First-principles data

- Ni2GaSb (Pmn21), (100) surface, 5.4 Å film: DFT-LDA (remark: doubtful: it includes the strain energy of another functional's geometry) surface formation energy 1.53 J/m2
- LiBiCl4 (C2/m), sheet, 1 layer: PET-OMAD-S+D3(BJ) (machine-learned potential) E_f -1.28 eV/atom